CH2-bridged OSG (SiCOH) with CH2 at 25% of the bridging sites (modeled as Si32C16O48H32), reaction Si-O + HF → Si-F + H-O of one molecule with one Si-O bond, one bond chosen for a low TS, 1.62 Å long, coordination 3 O + 1 C at the attacked Si and 2 Si at the leaving O, angle at that O 127° by transition-state theory on r2SCAN+rVV10 (remark: not checked against measurements; the glass is a bond-switching model; the attacked bond doesn't fully break; no tunnelling or back reaction) → log₁₀ A (pre-exponential factor A in s⁻¹, with zero-point correction, 900 °C) 12.2
fully strained (unrelaxed in-plane) epitaxial Zn layer on Rh(110) by RPBE (remark: the same calculation in r2SCAN+rVV10 missed its lab check on wetting) → incremental formation energy per atom of layer 1 vs. unstrained bulk metal (negative values indicate wetting) -1.24 eV, incremental formation energy per atom of layer 2 vs. unstrained bulk metal 0.00 eV, incremental formation energy per atom of layer 3 vs. unstrained bulk metal -0.10 eV, Δγ for the first monolayer, bulk-metal reference -1.88 J m⁻², adsorption energy per atom of the first monolayer, free-atom reference (positive = exothermic) 1.98 eV, energy cost per atom of placing the first monolayer in the second layer, with the substrate's top layer above it 0.58 eV
the reaction CH3O* → CH3* + O* on Al/Rh-terminated RhAl(110) by harmonic transition-state theory on rev-vdW-DF2 (remark: this method missed its lab check on barriers) → log10(kf/s⁻¹) at 200 °C -0.1, log10(kf/s⁻¹) at 300 °C 2.2, log10(kf/s⁻¹) at 400 °C 3.8, log10 of the site-normalized backward rate constant in s⁻¹ at unit coverages, 300 °C -1.0
initially bare Si(100), with buckled dimers (p(2×2)), after adsorbing 6.8 HBr per nm², 1.18 nm² cell by r2SCAN+rVV10 (remark: a rebuilt layer, which a real surface needn't reach; this method missed its lab check on level shifts) → vacuum level offset between the modified and unmodified surfaces (modified minus unmodified), referenced to the bulk-like region of the slab 0.37 eV
monoclinic HfO2, oxygen position with coordination number 4 by GGA-PBEsol → distance between O and its 4th closest Hf neighbour 2.22 angstrom, spring constant along the line from oxygen to the 4th closest hafnium atom 1.7 eV/Å², shortest O–O distance from this O site 2.52 angstrom, O–O stretching force constant for the nearest O neighbor 4.6 eV/Å², pair distance r(O–O) for the 2nd closest O atom 2.55 angstrom, O–O stretching force constant for the 2nd nearest O neighbor 4.1 eV/Å²
orthorhombic Hf0.5Zr0.5O2 capacitor with TiN(111) electrodes and an excess of 5.6 oxygen atoms per nm², N atom (bonded to 5 Ti at 2.00 to 2.15 Å; 2.1 Å from the defect's centre; 1.1 Å into the electrode from the electrode's outer plane that the polarization points towards) (the higher in binding energy of 2 such) at a Ti vacancy (in the electrode's outer plane that the polarization points towards) in a stack by LAK ΔSCF on r2SCAN geometries (remark: atoms' shifts narrowly missed their lab check; one small model of the interface; the oxide has a head-to-head domain wall) → N 1s BE (vs. EF, calibrated to one measured line) 396.88 eV, N 1s core-level shift relative to the mean binding energy inside the defect-free electrode -0.02 eV
the reaction SiH* → H* + Si* on Si-terminated C49-TiSi2(021) (axes a < c < b) by optB88-vdW//rev-vdW-DF2 (remark: the same calculation in rev-vdW-DF2 missed its lab check) → activation barrier relative to the adsorbed reactant 0.39 eV
adsorbate-free W(110) surface, ordered monolayer of the alkyne C14H26 (R-C≡CH → RCC* + ½ H2, R = dodecyl), 4.72 molecules/nm², 1 per cell by rev-vdW-DF2 (remark: this kind of calculation missed its lab check; such changes were mostly too negative) → change in work function after coating (Δφ) -1.13 eV
isolated neutral Be–Re atom pair, lowest state found, head-on (180° c.m. scattering), c.m. energies by scalar-relativistic ωB97M-V (remark: not checked against measurements) → apsis of the collision at 300 eV 0.581 angstrom, apsis of the collision at 1000 eV 0.3881 angstrom, apsis of the collision at 3000 eV 0.2482 angstrom
amorphous In-Ga-Zn-O (In:Ga:Zn = 2:3:1), In atom (neighbours O at 2.07, 2.08, 2.11, 2.20, 2.27 and 2.35 Å; nearest metal In at 3.03 Å; 3.05 Å from the defect) at interstitial H (charge +1; as a hydroxyl; nearest metals In at 2.7 Å, In at 2.8 Å, In at 2.9 Å, In at 2.9 Å and In at 3.0 Å) by HSE06 ΔSCF on r2SCAN geometries (remark: not checked against measurements; a learned potential made the glass; without the cell's charged background, about 0.2 eV higher per unit of positive charge) → In 3d XPS binding energy shift vs. the mean over In atoms in the defect-free film 0.07 eV
MoO2I2* → MoO2I* + I* on Mo(110) precovered with 10.7 O/nm², slab cell with a surface area of 1.12 nm² by optB88-vdW//rev-vdW-DF2 (remark: the same calculation in rev-vdW-DF2 missed its lab check on clean surfaces' barriers; the layer rearranges into a higher form than its reference, and a lower one may exist; it may split as it lands; the layer has a lower arrangement that the search missed; the barrier may be far too high, as the path may not begin at the reactant's lowest pose; no saddle was found on the path) → ΔE_max of the proposed path vs. adsorbed reactant 0.41 eV
SiH2Cl2 + CH3OH → SiHCl2OCH3 + H2 (gas-phase protonolysis) by transition-state theory with Eckart tunneling on PW6B95-D3(BJ)//ωB97X-D3(BJ) (remark: the same calculation in ωB97M-V missed its lab check on rates) → log10 k at 100 °C (high-pressure limit, k in cm³ molecule⁻¹ s⁻¹) -29.4, log10 k at 200 °C (high-pressure limit, k in cm³ molecule⁻¹ s⁻¹) -26.3, log10 k at 300 °C (high-pressure limit, k in cm³ molecule⁻¹ s⁻¹) -24.2, log10 k at 400 °C (high-pressure limit, k in cm³ molecule⁻¹ s⁻¹) -22.7
amorphous GaZnO_x (Ga/Zn = 1/2), Ga atom (bonded to 4 O; 3.63 Å from the defect) at an O vacancy holding one H (charge +1; as H on metal; the missing O was bonded to 2 Ga and 2 Zn; nearest metals Ga at 1.7 Å, Zn at 2.5 Å, Zn at 2.7 Å, Zn at 3.4 Å and Ga at 3.6 Å) by r²SCAN (remark: not checked against measurements; a learned potential made the glass; includes a lasting rearrangement of the glass; without the cell's charged background, about 0.2 eV higher per unit of positive charge; with the core hole its sign may differ) → initial-state ΔBE(Ga 1s) vs. the Ga mean in the defect-free film -0.20 eV, Ga 1s BE shift (initial state only, same atom, defective minus pristine) -0.13 eV
TaSi2 (P6_222, hexagonal), Pt substituting for Ta at the (0001) stacking fault, one half-crystal displaced by 1/6[2-1-10] relative to the other by PBEsol on r2SCAN geometries (remark: not checked against measurements) → segregation energy at the site closest to the fault plane (negative = bound) 0.189 eV, minimum segregation energy among sites near the fault, negative if attractive -0.464 eV
bare Cu(111), reaction HfCl4 → HfCl3* + Cl* at a full inhibitor layer of ethanol (bound by EtOH → C2H5O* + ½ H2; 4.7 per nm²), 1.48 nm² cell by optB88-vdW//r2SCAN+rVV10 (remark: not checked against measurements; includes a rearrangement of the surface; the inhibitors move aside, over an unknown barrier) → energy change of reaction from isolated reactants to adsorbed products -2.55 eV
the reactant complex of the gas-phase insertion WOCl4 + SiF2 → WO(SiClF2)Cl3, singlet by r2SCAN-D4//ωB97X-D3(BJ) (remark: not checked against measurements) → enthalpy change from the free reactants at 298 K -34.6 kJ/mol